Q: What does PBEsol on r2SCAN geometries give for the recoil ejection of F from the surface of initially bare W(110), then modified (added F: 7.1 per nm²) (kick along the outward normal to the F atom, which has 2 F-W bonds to the surface and is outermost, 0.85 nm² cell at 0 K) (remark: the same calculation in r2SCAN missed its lab check on differences between elements' cohesive energies)?
A: The neutral F removal energy at frozen geometry is 5.63 eV.

Q: What does RPBE on r2SCAN geometries give for the recoil ejection of GeH2 from the surface of dimerized Si₀.₅Ge₀.₅(100) (2×1) precovered with one H per dimer atom and loaded with an additional 0.8 HF per nm² (kick along the outward normal to the group GeH2 as a whole, which has 1 Ge-Si and 1 Ge-Ge bonds to the surface and whose Ge lies 1.38 Å below the highest atom, 1.22 nm² cell at 0 K) (remark: not checked against measurements)?
A: The unrelaxed removal energy of neutral GeH₂ (all atoms fixed) is 3.50 eV.

Q: What does RPBE on r2SCAN geometries give for the recoil ejection of Hf from the surface of rearranged form of bare monoclinic HfO2(001) (Hf bonded to 5 O atoms of the slab and 0.92 Å lower than the highest atom, initial velocity along the outward normal, 1.06 nm² supercell, T = 0 K) (remark: not checked against measurements)?
A: The neutral Hf removal energy at frozen geometry is 21.19 eV.

Q: What does HSE06 on r2SCAN geometries give for the recoil ejection of F from the surface of rearranged form of amorphous SiO2 with OH, then modified (added HF: 0.7 per nm²) (kick along the outward normal to the F atom, which has 1 F-Si bond to the surface and lies 1.47 Å below the highest atom, 1.45 nm² cell at 0 K) (remark: not checked against measurements; a learned potential made the glass)?
A: The neutral F removal energy at frozen geometry is 6.97 eV.

Task: estimate the HSE06 on r2SCAN geometries result for the recoil ejection of F from the surface of initially bare Si(100), with buckled dimers (p(2×2)), then modified (added F: 8.5 per nm²) (kick along the outward normal to the F atom, which has 1 F-Si bond to the surface and is outermost, 1.18 nm² cell at 0 K) (remark: the same calculation in r2SCAN missed its lab check on differences between elements' cohesive energies).
Answer: neutral F removal energy at frozen geometry 5.60 eV

Task: estimate the PBEsol on r2SCAN geometries result for the recoil ejection of N from the surface of adsorbate-free TiN(100) (kick 50° from the outward normal at a random open azimuth to the N atom, which has 5 N-Ti bonds to the surface and is outermost, 0.71 nm² cell at 0 K) (remark: not checked against measurements).
Answer: neutral N removal energy at frozen geometry 8.94 eV

Q: What does PBEsol on r2SCAN geometries give for the recoil ejection of NH from the surface of β-Si3N4(0001) with 6.0 Si-H and 6.0 NH per nm² (kick along the outward normal to the group NH as a whole, which has 2 N-Si bonds to the surface and whose N lies 1.22 Å below the highest atom, 1.50 nm² cell at 0 K) (remark: not checked against measurements)?
A: The unrelaxed removal energy of neutral NH (all atoms fixed) is 7.65 eV.

Task: estimate the RPBE on r2SCAN geometries result for the recoil ejection of O from the surface of bare α-Al2O3(1-102) (kick along the outward normal to the O atom, which has 3 O-Al bonds to the surface and is outermost, 1.22 nm² cell at 0 K) (remark: not checked against measurements).
Answer: neutral O removal energy at frozen geometry 8.68 eV